Relaxed structures from a DFT study of the reaction N2H4* → 2 NH2* on Ir(211) precovered with 12.8 F per nm²

They can include metastable forms and reference structures, such as a clean host or a free molecule. Learned potentials proposed many of the starting structures, and made any amorphous part.

A slab (F14Ir72), relaxed in rev-vdW-DF2 with the first 36 atoms held:
86
Lattice="10.5678 0 0 -2.1136 10.3543 0 0 0 22.5" pbc="T T F"
Ir 9.511 0.863 6
Ir 7.397 2.589 6
Ir 5.284 4.314 6
Ir 3.17 6.04 6
Ir 1.057 7.766 6
Ir -1.057 9.492 6
Ir 3.523 0 6.788
Ir 1.409 1.726 6.788
Ir -0.705 3.451 6.788
Ir 7.75 5.177 6.788
Ir 5.636 6.903 6.788
Ir 3.523 8.629 6.788
Ir 5.988 0.863 7.575
Ir 3.875 2.589 7.575
Ir 1.761 4.314 7.575
Ir -0.352 6.04 7.575
Ir 8.102 7.766 7.575
Ir 5.988 9.492 7.575
Ir 0 0 8.363
Ir 8.454 1.726 8.363
Ir 6.341 3.451 8.363
Ir 4.227 5.177 8.363
Ir 2.114 6.903 8.363
Ir 0 8.629 8.363
Ir 2.466 0.863 9.151
Ir 0.352 2.589 9.151
Ir 8.806 4.314 9.151
Ir 6.693 6.04 9.151
Ir 4.579 7.766 9.151
Ir 2.466 9.492 9.151
Ir 7.045 0 9.938
Ir 4.932 1.726 9.938
Ir 2.818 3.451 9.938
Ir 0.705 5.177 9.938
Ir -1.409 6.903 9.938
Ir 7.045 8.629 9.938
Ir 9.513 0.838 10.716
Ir 7.386 2.581 10.683
Ir 5.26 4.312 10.721
Ir 3.15 6.017 10.744
Ir 1.036 7.743 10.741
Ir -1.069 9.471 10.747
Ir 9.847 3.429 11.446
Ir 1.411 1.7 11.488
Ir 7.715 5.164 11.488
Ir 5.622 6.886 11.519
Ir 3.517 8.614 11.511
Ir 1.399 10.335 11.514
Ir 5.988 0.865 12.29
Ir 3.866 2.579 12.301
Ir 1.752 4.33 12.311
Ir -0.348 6.029 12.312
Ir 8.094 7.733 12.314
Ir 5.978 9.487 12.3
Ir 6.339 3.427 13.044
Ir 0.026 0.027 13.111
Ir 8.446 1.723 13.059
Ir 4.254 5.205 13.103
Ir 2.148 6.962 13.08
Ir 0.033 8.657 13.097
Ir 2.481 0.901 13.805
Ir 0.309 2.606 13.751
Ir 8.805 4.272 13.759
Ir 6.724 6.012 13.823
Ir 4.624 7.806 13.811
Ir 2.519 9.554 13.8
Ir 7.103 0.098 14.568
Ir 5 1.808 14.57
Ir 2.721 3.359 14.576
Ir 0.547 4.99 14.625
Ir 9.08 6.757 14.588
Ir 7.02 8.589 14.576
F 1.835 6.588 15.1
F -0.218 8.316 15.149
F 3.949 4.924 15.165
F 8.206 10.194 15.214
F 6.385 5.463 15.634
F 2.214 0.473 15.653
F 4.261 7.452 15.652
F 2.271 9.241 15.674
F 7.361 0.334 16.411
F 5.175 2.111 16.411
F 2.512 3.046 16.433
F 6.751 8.273 16.414
F 0.422 4.827 16.509
F 8.853 6.525 16.452
